Computed values

Task: estimate the transition-state theory on r2SCAN+rVV10 result for the reaction N-H* + Ru(EtCp)2 → N-Ru(EtCp)* + EtCpH (Ru(EtCp)2 = bis(ethylcyclopentadienyl)ruthenium) at a full inhibitor layer of 2,2,6,6-tetramethyl-3,5-heptanedione (enol) (bound by Hthd + NH2* → C11H19O2* + NH3; 1.7 per nm²), less one molecule per cell, on non-crystalline Si3N4 with 4.3 surface NH2 and 4.3 surface NH per square nanometer (1.16 nm² cell, gas at 10 Pa) (remark: not checked against measurements; its edge-sharing tetrahedra may be unusually reactive; one patch of a glass that a learned potential made; the reference layer relaxed to a lower form; the slab has a lower form; with estimated vibrations).
Answer: log10 of the reverse rate constant in s⁻¹ at 250 °C 7.8, Arrhenius desorption energy E_des of the gaseous product, T = 250 °C 1.60 eV, log10 A (s⁻¹) for desorption of the gaseous product at 250 °C 18.4 and log10 of the desorption rate constant of the gaseous product in s⁻¹ at 250 °C 2.9

Task: estimate the transition-state theory on rev-vdW-DF2//r2SCAN+rVV10 result for the reaction RuEt(CO)2* + H2 → RuH(CO)2* + C2H6 on methylated amorphous SiO2 (a model of SiOCH), with 2.8 Si-CH3 and 1.4 OH per nm², carrying the product of O-H* + RuCpEt(CO)2 → O-RuEt(CO)2* + CpH (1.45 nm² cell, gas at 10 Pa) (remark: not checked against measurements; one patch of a glass that a learned potential made; the slab may have a lower form).
Answer: log10 of the reverse rate constant in s⁻¹ at 250 °C 4.6 and log10 of the reactive sticking probability at 250 °C -4.8

Q: What does transition-state theory on rev-vdW-DF2//r2SCAN+rVV10 give for the reaction Mo(NMe2)4 → Mo(NMe2)3* + NMe2* (Mo(NMe2)4 = tetrakis(dimethylamido)molybdenum) on bare tungsten(110) (1.13 nm² cell, gas at 10 Pa) (remark: this method missed its lab check on sticking probabilities; a higher saddle may lie on the way; a lower, reacted state exists; other bonds change too)?
A: The log10 of the reverse rate constant in s⁻¹ at 250 °C is 4.0 and the log10 of the reactive sticking probability at 250 °C is 0.0.

Task: estimate the transition-state theory on optB88-vdW//r2SCAN+rVV10 result for the reaction RuCp2 → C10H9Ru* + H* (by C-H scission; RuCp2 = bis(cyclopentadienyl)ruthenium) at a full inhibitor layer of ethanol (bound by EtOH → C2H5O* + ½ H2; 5.7 per nm²) on bare Ru(0001) (1.57 nm² cell, gas at 10 Pa) (remark: not checked against measurements; an unconfirmed saddle; the inhibitors move aside, over an unknown barrier; with estimated vibrations).
Answer: log10 of the reverse rate constant in s⁻¹ at 250 °C 7.9 and log10 of the reactive sticking probability at 250 °C -11.2

Q: What does transition-state theory on optB88-vdW//r2SCAN+rVV10 give for the reaction Ru(PhEt)(Et-chd) → Ru(PhEt)* + Et-chd* (Ru(PhEt)(Et-chd) = (1-ethyl-1,4-cyclohexadiene)(ethylbenzene)ruthenium) at a full inhibitor layer of bis(dimethylamino)dimethylsilane (bound by SiMe2(NMe2)2 → SiC4H12N* + C2H6N*; 1.1 per nm²) on bare TiN(100) (1.78 nm² cell, gas at 10 Pa) (remark: not checked against measurements; a spectator ligand has slipped on or left its metal; a structure isn't fully relaxed; from a constrained structure, not a true saddle; with estimated vibrations)?
A: The log10 of the reverse rate constant in s⁻¹ at 250 °C is -12.1 and the log10 of the reactive sticking probability at 250 °C is -21.9.

Task: estimate the transition-state theory on r2SCAN+rVV10 result for the reaction MoCl5 → MoCl4* + Cl* at a full inhibitor layer of pinacolborane (bound by HBpin → BC6H12O2* + ½ H2; 2.6 per nm²) on bare molybdenum(110) (1.54 nm² cell, gas at 10 Pa) (remark: not checked against measurements; a product has no bond to the surface, and might desorb; an unconfirmed saddle; each molecule is taken to wait as the bound ion; with estimated vibrations).
Answer: log10 of the reverse rate constant in s⁻¹ at 400 °C 1.0

Q: What does transition-state theory on r2SCAN+rVV10 give for the reaction HfCl4 → HfCl3* + Cl* on bare amorphous HfO2 (1.19 nm² cell, gas at 10 Pa) (remark: this method missed its lab check on sticking probabilities; an unconfirmed saddle; one patch of a glass that a learned potential made; other bonds change too; with estimated vibrations)?
A: The log10 of the reverse rate constant in s⁻¹ at 250 °C is 9.9.